r2SCAN+rVV10 with HSE06 band edges predicts that Bi(0001)/SrN2O6(110) (remark: this method failed a lab check: a barrier's change between two metals on one substrate) has an electron barrier of 0.879 eV and a hole barrier of 4.90 eV.

r2SCAN with HSE06 band edges gives Sb on top of AlP(110) (remark: this method failed a lab check: a barrier's change between two contacts on one III–V crystal; this method failed a lab check: a barrier's change between two nitrides or other such compounds on Si or Ge) an electron barrier of 0.699 eV and a hole barrier of 1.56 eV.

r2SCAN+rVV10 with HSE06 band edges predicts that Ag(111)/CaCl2(010) (remark: this method failed a lab check: a barrier's change between two metals on one substrate) has an electron barrier of 3.12 eV and a hole barrier of 3.93 eV.

r2SCAN+rVV10 with HSE06 band edges predicts that Ni3Sn4(20-1)/Sc2O2S(0001) (remark: this method failed a lab check: a barrier's change between two metals on one substrate) has an electron barrier of 1.03 eV and a hole barrier of 2.22 eV.

r2SCAN+rVV10 with HSE06 band edges predicts that CuAl(11-2)/KYS2(10-14) (remark: this method failed a lab check: a barrier's change between two metals on one substrate) has an electron barrier of 0.845 eV and a hole barrier of 2.41 eV.

r2SCAN+rVV10 with HSE06 band edges gives Fm-3m NbN(100) on F-43m InSb(110) (remark: this method failed a lab check: a barrier's change between two metals on one substrate) an electron barrier of 0.241 eV and a hole barrier of -0.152 eV.

r2SCAN+rVV10 with HSE06 band edges gives Ti2AlN(10-10)/tetragonal GeO2(100) (remark: this method failed a lab check: a barrier's change between two metals on one substrate) an electron barrier of -0.134 eV and a hole barrier of 3.88 eV.

r2SCAN+rVV10 with HSE06 band edges predicts that TiN(100)/BaSb2O6(11-20) (remark: this method failed a lab check: a barrier's change between two metals on one substrate) has an electron barrier of 1.21 eV and a hole barrier of 3.65 eV.

r2SCAN+rVV10 with HSE06 band edges predicts that Pd(100)/NaI(100) (remark: this method failed a lab check: a barrier's change between two metals on one substrate) has an electron barrier of 1.68 eV and a hole barrier of 2.79 eV.

r2SCAN+rVV10 with HSE06 band edges gives Ta2C(01-11)/cubic La2O3(110) (remark: this method failed a lab check: a barrier's change between two metals on one substrate) an electron barrier of 1.07 eV and a hole barrier of 3.84 eV.

r2SCAN+rVV10 with HSE06 band edges predicts that ScRh3(100)/KF(100) (remark: this method failed a lab check: a barrier's change between two metals on one substrate) has an electron barrier of 0.878 eV and a hole barrier of 7.52 eV.

r2SCAN+rVV10 with HSE06 band edges gives RuB2(110)/MgGeAs2(110) (remark: this method failed a lab check: a barrier's change between two metals on one substrate) an electron barrier of 0.642 eV and a hole barrier of 0.871 eV.